Relaxed structures from a DFT study of interstitial O at the coincidence interface of Al-terminated θ-CuAl2(001) with O-terminated α-quartz SiO2(0001)

They can include metastable forms and reference structures, such as a clean host or a free molecule. Learned potentials proposed many of the starting structures, and made any amorphous part.

A slab (Al60Cu30O61Si25, net moment 1.7 μB), relaxed in r2SCAN with the first 33 atoms held:
176
Lattice="6.0007 6.0007 0 -12.0015 6.0007 0 0 0 34.44" pbc="T T F"
Si 0.973 8.276 14.96
Si -8.948 5.575 15.169
Si -3.844 6.82 15.224
Si -0.735 3.488 15.343
Si -7.188 10.127 15.366
O -0.461 8.734 15.455
O -10.153 6.341 15.935
O -2.442 6.659 16.078
O 3.544 3.689 16.25
O -8.274 4.513 16.232
O -5.091 6.608 16.162
O 2.003 7.923 16.155
O 0.512 3.317 16.334
O -2.027 3.926 16.295
Al -1.923 8.589 16.326
O -5.868 10.186 16.315
Al -11.251 5.637 17.222
Cu -9.641 8.009 17.177
Al -3.192 2.905 17.411
Al -2.028 5.475 17.397
Cu 2.129 6.307 17.576
Al 0.736 4.32 17.81
Al -5.433 6.169 17.845
Al 3.356 4.197 17.956
Al -7.807 4.883 18.028
Cu -5.854 8.768 18.124
Cu 0.384 1.928 18.578
Cu -5.693 3.621 18.627
Al 4.371 6.695 18.581
Al -0.073 6.829 18.58
Al -7.758 7.617 18.769
Cu -3.624 4.786 19.001
Al -4.044 9.908 18.999
O -8.611 7.805 6.535
O -3.502 9.712 6.497
O -0.255 0.684 6.575
O -3.263 3.977 6.57
O 1.531 5.711 6.669
O -10.9 6.516 7.412
O -6.268 7.83 7.606
O -2.169 4.129 7.749
O 2.662 5.836 7.811
Si -4.075 9.252 7.902
Si -7.91 7.77 7.984
Si -3.75 4.032 8.112
O -5.753 9.102 8.075
Si -0.339 0.58 8.186
Si 1.135 5.425 8.211
O -3.461 7.803 8.328
O -4.456 5.33 8.737
O -4.346 2.748 8.838
O 0.853 3.966 8.785
O -8.243 6.423 8.812
O 5.2 5.306 8.992
O -8.241 9.002 8.99
O -0.688 1.849 9.097
O 0.287 6.515 9.056
O -3.819 10.293 9.143
Si -3.897 6.703 9.399
Si -0.028 3.114 9.834
Si -7.515 10.152 9.838
Si -8.952 5.436 9.855
Si 0.896 7.781 9.874
O -2.595 6.328 10.287
O -1.207 4.039 10.408
O -5.056 7.263 10.377
O -7.791 4.749 10.745
O 3.324 4.897 10.691
O -0.261 8.587 10.651
O -9.931 6.247 10.878
O 1.952 7.186 10.939
O -6.461 9.516 10.896
O 0.886 2.589 11.065
Si -1.938 5.209 11.224
Si -5.687 8.236 11.476
Si -6.907 3.725 11.587
Si 2.692 5.965 11.695
Si -10.465 7.371 11.901
O -3.105 4.443 12.046
O -0.886 5.976 12.182
O -5.738 4.554 12.347
O -6.722 7.33 12.341
O -4.512 8.785 12.452
O 1.603 5.118 12.569
O 3.804 6.692 12.607
O -1.878 9.016 12.702
O -9.252 7.946 12.829
O 0.414 0.742 12.903
Si -4.312 4.619 13.085
Si 0.266 5.69 13.271
Si -3.317 9.239 13.383
Si -7.78 7.762 13.475
Si -1.006 0.797 13.672
O -4.025 6.044 13.836
O -9.487 4.76 13.883
O 0.761 7.034 13.977
O -7.145 9.104 14.12
O -4.252 3.468 14.193
O -0.402 4.702 14.352
O -1.114 2.177 14.515
O -7.861 6.651 14.663
O 4.766 5.63 14.765
O -3.392 8.396 14.838
Cu -1.887 8.47 18.868
Cu -9.754 6.349 19.197
Cu -1.041 4.276 19.503
Cu -4.095 7.402 19.544
Cu 2.033 7.696 19.585
Cu -7.021 10.353 19.695
Al -2.126 6.322 20.626
Al 0.949 5.443 20.749
Al -0.203 2.286 20.888
Al 2.874 3.51 20.918
Al -5.125 5.419 20.873
Al -6.025 8.333 20.859
Al -0.112 8.402 20.88
Al -3.118 3.508 21.032
Al 3.893 6.296 21.071
Al -7.946 6.352 21.059
Al -2.878 9.218 21.114
Al -4.901 11.15 21.145
Cu -10.077 7.372 21.862
Cu -1.023 4.403 21.98
Cu 1.913 7.402 22.044
Cu -6.995 4.365 22.124
Cu -4.049 7.328 22.116
Cu -7.017 10.319 22.125
Al -0.105 0.411 23.248
Al -2.008 2.313 23.248
Al 1.017 3.391 23.154
Al -3.063 5.338 23.233
Al -0.082 6.412 23.211
Al -8.016 8.296 23.222
Al -4.99 3.426 23.311
Al -9.068 5.278 23.313
Al 2.896 5.289 23.336
Al -6.072 6.393 23.343
Al -4.997 9.364 23.345
Al -1.975 8.291 23.414
Cu -1.022 4.361 24.371
Cu -10.048 7.344 24.369
Cu -4.051 7.347 24.549
Cu 1.967 7.348 24.473
Cu -7.049 10.338 24.526
Cu -7.024 4.349 24.57
Al -0.092 2.29 25.52
Al -3.091 3.419 25.565
Al 2.878 3.368 25.587
Al 1.002 5.288 25.57
Al -8.002 6.433 25.631
Al -1.96 6.389 25.612
Al -4.993 11.3 25.598
Al -4.998 5.313 25.746
Al 4.002 6.394 25.693
Al -6.107 8.334 25.73
Al -0.045 8.282 25.698
Al -3.079 9.396 25.755
Cu -1.039 4.31 26.785
Cu -10.085 7.348 26.818
Cu -7.021 4.326 27.043
Cu 1.999 7.279 26.98
Cu -4.061 7.364 27.03
Cu -7.113 10.391 27.014
Al 2.591 4.988 27.84
Al -0.005 0.342 27.925
Al -2.066 2.412 27.909
Al -4.85 3.428 27.899
Al -3.013 5.276 27.891
Al -9.106 5.366 27.914
Al -0.032 6.212 27.947
Al -6.259 6.533 27.897
Al -1.837 8.115 27.883
Al -8.149 8.333 27.937
Al -4.954 9.532 27.917
Al 0.669 3.082 28.075
O -0.606 1.814 28.826
